With r²SCAN, we obtain for Cu on Rh's site at the coherent twin boundary on (111) in Rh in Fm-3m (remark: not checked against measurements) an E_seg at the site nearest the fault plane, negative for binding of -0.076 eV. With ωB97M-V//ωB97X-D3(BJ), we obtain for gaseous CuO (name: copper monoxide) a change in cation energy upon geometry optimization from the neutral structure of 0.01 eV. Calculations on gaseous MgCp2 (name: bis(cyclopentadienyl)magnesium) with ωB97X-D3(BJ) yield a Mg–C distance (center to ligand) of 2.321 angstrom and a centroid–Mg–centroid angle of the Cp rings of 180 degrees. With HSE, we obtain for one H2O inserted into the amorphous InGaZnO4 network as either an intact molecule or a pair of hydroxyls (at a site beside a void where it rests at charge 0 as two hydroxyls, with O bonded to Ga at 1.83 Å, Zn at 1.92 Å, and O bonded to Ga at 1.91 Å, In at 2.11 Å, Fermi level at the conduction band minimum, against water vapour) (remark: a learned potential made the glass; not checked against measurements, and a related check on crystals missed; without dispersion; one site in one model; includes a lasting rearrangement of the glass) a formation energy in charge state 0 of -1.31 eV. With r2SCAN+rVV10, we obtain for one NH3 molecule in phosphosilicate glass with one P to eight Si (modelled as Si32P4O74) (at one cell's bottleneck, in a ring of 7 Si, 2 P and 9 O atoms, centred 2.32 Å from the nearest atom of the undisturbed glass, closest contact H to O 2.05 Å) (remark: the glass is a bond-switching model) a hopping distance for the barrier crossing of 3.8 angstrom, a greatest start-to-end displacement of an atom of the glass matrix in the activated hop of 0.9 angstrom, a barrier height of that single hop above the higher of its two minima, at coarser numerical settings of 0.36 eV and a single-hop migration barrier from the deeper site (coarser settings) of 0.45 eV. With GGA-PBEsol, we obtain for F in an interstitial site at the Si-terminated 3C-SiC(111)/Si-terminated CoSi2(111) coincidence boundary (one solute per 1.10 nm² of interface, lattice-matched at 9:13 surface cells with a 13.9° twist, mismatch strain of 1.5% and 1.5% taken up by SiC) (remark: the same calculation in r2SCAN missed its lab check; an idealized interface, with no sites tried inside the SiC; includes a transfer of charge that parted faces wouldn't have) a free-surface minus interface segregation energy per solute atom (Rice-Wang, negative = embrittling), with the solute on the SiC fracture surface of -3.29 eV. With PBEsol + transition-state theory with r2SCAN vibrations, we obtain for orthorhombic lutetium monosilicide in #63 (no deviation from stoichiometry) (remark: the same calculation in r2SCAN missed its lab check on diffusion in compounds; a lower path may exist) an activation energy for net-transport (not tracer) diffusion of Lu along the a axis at 300 °C of 4.51 eV, a log10 D_Lu (cm²/s) at 100 °C, ∥ a, net transport, not tracer of -61.7, a log10 D_Lu (cm²/s) at 300 °C, ∥ a, net transport, not tracer of -40.4 and a log10 D_Lu (cm²/s) at 400 °C, ∥ a, net transport, not tracer of -34.5. With harmonic transition-state theory on RPBE//rev-vdW-DF2, we obtain for the reaction SiH3F* → SiH2F* + H* on Si-terminated C49-TiSi2(021) (axes a < c < b) (remark: the reactant is unbound in this method, so this means little) a log10 k_fwd (s⁻¹) at 200 °C of 10.4, a log10 k_fwd (s⁻¹) at 300 °C of 10.8 and a log10 k_fwd (s⁻¹) at 400 °C of 11.0. Calculations on a surface In atom (bonded to 5 O; 1.5 Å below the adsorbate-free surface's top heavy atom) beside the adsorbed product of the step OH* + aniline → NHPh* + H2O on hydroxylated bixbyite In2O3(111), with 3.4 bridging OH per nm² (coverage 0.56 per nm²) with r2SCAN on r2SCAN+rVV10 geometries (remark: the product may have lower forms) yield a Bader effective charge of indium in the ground state of 1.88 e and a Bader charge of In with the core hole (hole charge included) of 2.26 e. Calculations on Ru adatom on free-standing 1H-MoSe2 monolayer with a MoSe_6 vacancy, one Mo removed with all six nearest Se with rev-vdW-DF2 on r2SCAN+rVV10 geometries (remark: the same calculation in r2SCAN+rVV10 missed its lab check; includes a lasting relaxation of the sheet; the empty opening is metastable) yield an energy at the penetration transition state, referenced to the free atom of -6.56 eV and an energy relative to an adatom on the pristine sheet at the transition state for passing through of -3.76 eV. With r²SCAN, we obtain for diffusion of the Si self-interstitial along the coincidence interface of Si-terminated CoSi2(111) with N-terminated wurtzite AlN(000-1) (9:13 surface unit cells, twist angle 13.9°, in-plane strain in AlN of 0.7% and 0.7%) (remark: this method missed its lab check; an idealized interface; the defect's lowest form includes an antisite, and might come apart) an excess migration barrier over bulk for the easiest direction of -1.56 eV and a migration barrier in the easiest direction minus the bulk's, plus the segregation energy of -3.39 eV. With transition-state theory on ωB97M(2)//PBE0-D3(BJ), we obtain for the gas-phase reaction TiMe4 + NH3 → TiMe3(NH2) + CH4 (remark: not checked against measurements; the barrier from the reactants' complex may be much higher) a log10 of the pseudo-first-order rate coefficient (s⁻¹) at 200 °C under 100 Pa of the co-reactant of -3.4, a log10 of the pseudo-first-order rate coefficient (s⁻¹) at 300 °C under 100 Pa of the co-reactant of -2.2 and a log10 of the pseudo-first-order rate coefficient (s⁻¹) at 400 °C under 100 Pa of the co-reactant of -1.4. With r2SCAN on r2SCAN+rVV10 geometries, we obtain for a freestanding HfO2 membrane with (-111) faces and 6 cation layers, derived from the monoclinic P21/c polymorph (bare, doped with 2 N for O and 1 O vacancy per 44 Å² cell, dopants in the outermost cation layer) (remark: not checked against measurements) a ΔE_sol (reactant NH3, product H2O) of 2.771 eV per N and a vacuum-level step change ΔΔE_vac (doped minus undoped, dopant side minus opposite side) of -0.39 eV. Calculations on the gas-phase reaction CH3CH(CH3)NC(CH3)NC(CH3)CH3 → CH3C(CH3)NC(CH3)N + CH3CHCH3 with a collision-limit estimate on PBE0-D3(BJ) with Lindemann falloff (remark: not checked against measurements) yield a lg(k_upper / s⁻¹) at 300 °C, 100 Pa of N2 of -7.1. Calculations on a C atom (in C7H10Pt; bonded to 3 H and Pt) of reacted Pt(MeCp)Me3 (split into C7H10Pt (on Co) and 2 × CH3 (on Co)) on pristine Co(0001) (adsorption density 1.19 nm⁻²) with r2SCAN+rVV10 (remark: other products may be lower) yield a bonded C–H distance of 1.09 angstrom, a bonded C–Pt distance of 2.08 angstrom and a height above the topmost non-hydrogen atom of the adsorbate-free surface of 3.4 angstrom. Calculations on rutile TiO2 with 1 Ti replaced by Al and 1 O by F in a supercell of 8 formula units (lowest-energy arrangement identified, coherent (110) epitaxial film on IrO2, Cm, a ≤ b in the ideal rutile setting, single-domain constant-strain response at 0 K) with r2SCAN+rVV10 with PBEsol's Born charges and ε∞ (remark: this method missed its lab check; the cell is polar, so this may be a frozen ferroelectric's response; undoped rutile TiO2 comes out much too soft) yield a minimum principal static relative permittivity of 49.4, a middle principal value of the diagonalised static permittivity tensor of 61.0 and a largest principal component of the total (electronic + ionic) static dielectric tensor of 95.2. With r2SCAN ΔSCF on r2SCAN+rVV10 geometries, we obtain for an O atom (bonded to H and C; donating an H bond to O) of intact adsorbed HCOOH on amorphous Al2O3 surface at a coverage of 7.2 OH per nm² (adsorption density 0.90 nm⁻²) (remark: not checked against measurements; one small patch, and a learned potential made the glass; the surface is metastable, as it has a lower form; at best metastable, as a reacted form is lower) an initial-state part of the O 1s shift (relative to O bonded to H and C in gaseous HCOOH) of 0.31 eV. Calculations on tetragonal molybdenum disilicide in #139 (C11b phase, tensile loading in the [100] direction at a fixed hydrostatic pressure of −2 GPa, remaining stresses relaxed, stress and strain measured from the hydrostatically loaded crystal) with r²SCAN (remark: past the first instability in r2SCAN) yield a relative change in volume ΔV/V0 under 15% tensile strain of 9.9 %, a relative change in volume ΔV/V0 under 16.6% tensile strain of 10.6 %, a relative change in volume ΔV/V0 under 17.5% tensile strain of 10.7 %, a relative change in volume ΔV/V0 under 18.1% tensile strain of 10.8 %, a relative change in volume ΔV/V0 under 18.8% tensile strain of 10.4 % and a relative change in volume ΔV/V0 under 20% tensile strain of 9.6 %. With scalar-relativistic r2SCAN, we obtain for a pair of neutral Si and Se atoms in vacuum (μ < 0 if Se is δ−, lowest-energy electronic solution found) a dipole moment at a separation of 0.5 Å of 0.37 D, a dipole moment at a separation of 0.6 Å of 0.43 D, a dipole moment at a separation of 0.7 Å of 2.08 D, a dipole moment at a separation of 0.8 Å of 2.10 D, a dipole moment at a separation of 0.9 Å of 1.91 D and a dipole moment at a separation of 1 Å of 1.65 D. Calculations on the ionizing collision of an electron with a free AlBr3 molecule producing AlBr2 + Br⁺ + 2e with PBE0-D3(BJ)//ωB97X-D3(BJ) (remark: not checked against measurements) yield a thermodynamic threshold (T = 0 K) of 15.83 eV. With RPBE on rev-vdW-DF2 geometries, we obtain for Sn single atom on pristine 1H-phase NbS2 monolayer, free-standing (remark: the same calculation in r2SCAN+rVV10 missed its lab check) a maximum binding energy over all sites, relative to the free atom (positive = bound) of 3.46 eV and an energy at the penetration transition state, referenced to the free atom of 1.93 eV. With ωB97M-V//ωB97X-D3(BJ), we obtain for the gas-phase dissociative ionization e⁻ + GeH(vinyl) → Ge(vinyl)⁺ + H + 2 e⁻ (remark: not checked against measurements) a thermodynamic threshold (T = 0 K) of 9.68 eV. Calculations on an interstitial H atom neighboring a N atom occupying an O lattice site (H(i)–N(O)) in β-gallium oxide in #12 (defect charge +1, S = 1/2, O position (3 × Ga, d_avg = 1.87 Å), ~C1 point symmetry) with DD-PBE0 on HSE06 geometries (remark: this charge is never the stable one) yield a total gallium spin population of -0.01 electrons, a total hydrogen spin population of 0.00 electrons, a total nitrogen spin population of 0.89 electrons and a total oxygen spin population of 0.12 electrons. Calculations on the reaction cyclo[CH(SiI2)CHCHCHCH]* → cyclo[CH(SiI)CHCHCHCH]* + I* on Si-terminated TiSi(210) (axes b < c < a) with rev-vdW-DF2 yield an I-Si separation at the saddle point for the dissociating bond of 3.14 angstrom, a modulus of the imaginary harmonic frequency of the transition structure on a rigid slab of 35 cm-1, a Q_ads^TS (Bader, net) of -1.65 e and a zero-point vibrational energy correction to the forward reaction barrier of -0.01 eV.